[CHGNet 0.3.0 (machine-learned potential)] NbPt2 (Immm), +2% uniaxial strain along [010]: energy relative to the unstrained cell = 0.285 meV/atom, uniaxial stress, positive in tension = 0.189 GPa
[r2SCAN] Mg2SeTe (R3m), -3.6% biaxial strain in the (0001) plane: energy relative to the unstrained cell = 20.15 meV/atom, mean in-plane stress, positive in tension = -3.104 GPa
[GFN1-xTB (tight binding)] B20 CoSi (P213), +1.5% uniaxial strain along [111]: energy relative to the unstrained cell = 1.405 meV/atom, uniaxial stress, positive in tension = 2.535 GPa
[PBEsol] RuIn3 (P42/mnm), -1% biaxial strain in the (110) plane: energy relative to the unstrained cell = 2.510 meV/atom, mean in-plane stress, positive in tension = -1.848 GPa
[r2SCAN] Ta2O5 (Pmmn), +3% uniaxial strain along [010], other dimensions held: energy relative to the unstrained cell = 13.93 meV/atom, uniaxial stress, positive in tension = 10.12 GPa
[BEEF-vdW] rhombohedral BaTiO3 (R3m), +0.8% biaxial strain in the (11-20) plane: energy relative to the unstrained cell = 0.902 meV/atom, mean in-plane stress, positive in tension = 1.547 GPa
[SCAN] BeZnSeTe (Pmm2), +1.2% uniaxial strain along [001]: energy relative to the unstrained cell = 0.561 meV/atom, uniaxial stress, positive in tension = 0.829 GPa
[r2SCAN] Cd2GeSe4 (I-42m), +2.4% biaxial strain in the (001) plane: energy relative to the unstrained cell = 2.478 meV/atom, mean in-plane stress, positive in tension = 0.586 GPa
[WC] ordered Ga0.75Al0.25P0.5As0.5 (Fmm2), +3.6% shear strain between [010] and [001]: energy relative to the unstrained cell = 5.186 meV/atom, shear stress = 2.063 GPa
[PBEsol] CuZn3Te4 (P-43m), +2% biaxial strain in the (110) plane: energy relative to the unstrained cell = 4.579 meV/atom, mean in-plane stress, positive in tension = 1.391 GPa
[PET-MAD-S 1.6 (machine-learned potential)] SrAgSi3 (I4mm), +2.4% biaxial strain in the (110) plane, other dimensions held: energy relative to the unstrained cell = 10.75 meV/atom, mean in-plane stress, positive in tension = 3.440 GPa
[PBEsol] α-Zr2N2S, -2.4% uniaxial strain along [0001]: energy relative to the unstrained cell = 5.579 meV/atom, uniaxial stress, positive in tension = -5.155 GPa
[PBEsol] ordered PbS0.25Se0.5Te0.25 (P4/mmm), -0.5% biaxial strain in the (001) plane: energy relative to the unstrained cell = 0.608 meV/atom, mean in-plane stress, positive in tension = -0.716 GPa
[PBEsol] Ag2CdSiSSe3 (Cm), -1% biaxial strain in the (001) plane: energy relative to the unstrained cell = 0.790 meV/atom, mean in-plane stress, positive in tension = -0.532 GPa
[r2SCAN] Ba2LuPO6 (Fm-3m), -0.8% biaxial strain in the (001) plane: energy relative to the unstrained cell = 1.634 meV/atom, mean in-plane stress, positive in tension = -2.630 GPa
[SCAN] AlN (F-43m), +2% biaxial strain in the (001) plane: energy relative to the unstrained cell = 7.684 meV/atom, mean in-plane stress, positive in tension = 5.784 GPa
[SCAN+rVV10] monoclinic As2Te3, +1% biaxial strain in the (001) plane: energy relative to the unstrained cell = 0.940 meV/atom, mean in-plane stress, positive in tension = 0.558 GPa
[PET-OMat-S (machine-learned potential)] NaCaLaBr6 (P3), -2.25% biaxial strain in the (11-20) plane, other dimensions held: energy relative to the unstrained cell = 6.816 meV/atom, mean in-plane stress, positive in tension = -1.781 GPa
[r2SCAN] Cs2PbBrI3 (Immm), +1.6% biaxial strain in the (001) plane: energy relative to the unstrained cell = 2.600 meV/atom, mean in-plane stress, positive in tension = 0.483 GPa
[WC] chalcopyrite CuBS2, +2.25% biaxial strain in the (100) plane, other dimensions held: energy relative to the unstrained cell = 11.15 meV/atom, mean in-plane stress, positive in tension = 5.768 GPa
[PET-OMat-S (machine-learned potential)] MgSe2 (R-3m), +2.4% biaxial strain in the (0001) plane: energy relative to the unstrained cell = 7.108 meV/atom, mean in-plane stress, positive in tension = 1.771 GPa
[PBEsol] Cs2LiInCl6 (P-3m1), +1.5% uniaxial strain along [1-100]: energy relative to the unstrained cell = 0.455 meV/atom, uniaxial stress, positive in tension = 0.340 GPa
[PET-OMat-S (machine-learned potential)] ordered Cs0.5Rb0.5BiS2 (C2), +2.4% shear strain between [100] and [010]: energy relative to the unstrained cell = 0.370 meV/atom, shear stress = 0.127 GPa
[EAM (force field)] Zr2Al (I4/mcm), +4.5% uniaxial strain along [100], other dimensions held: energy relative to the unstrained cell = 12.06 meV/atom, uniaxial stress, positive in tension = 3.751 GPa
[LDA] Li2O (Fm-3m), +1.6% uniaxial strain along [110]: energy relative to the unstrained cell = 0.848 meV/atom, uniaxial stress, positive in tension = 2.706 GPa
[r2SCAN] BaSi2 (P4332), +1.5% uniaxial strain along [001], other dimensions held: energy relative to the unstrained cell = 1.652 meV/atom, uniaxial stress, positive in tension = 1.353 GPa
[PBEsol] In7As2Sb5 (R3m), +0.75% uniaxial strain along [11-20]: energy relative to the unstrained cell = 0.293 meV/atom, uniaxial stress, positive in tension = 0.375 GPa
[MACE-MPA-0 (machine-learned potential)] B11 TiAg (P4/nmm), +1.6% uniaxial strain along [110]: energy relative to the unstrained cell = 0.747 meV/atom, uniaxial stress, positive in tension = 0.882 GPa
[PBEsol] BeTe (F-43m), +1.5% uniaxial strain along [001]: energy relative to the unstrained cell = 1.114 meV/atom, uniaxial stress, positive in tension = 1.193 GPa
[PBEsol] BiNbO4 (Cmc21), +1% biaxial strain in the (001) plane: energy relative to the unstrained cell = 2.010 meV/atom, mean in-plane stress, positive in tension = 2.330 GPa
[r2SCAN+D3(BJ)] BaTiF6 (R-3m), +2.4% uniaxial strain along [11-20]: energy relative to the unstrained cell = 2.117 meV/atom, uniaxial stress, positive in tension = 1.931 GPa
[r2SCAN+D3(BJ)-ATM] triclinic CaGe2O5, +2% biaxial strain in the (100) plane, other dimensions held: energy relative to the unstrained cell = 10.04 meV/atom, mean in-plane stress, positive in tension = 6.844 GPa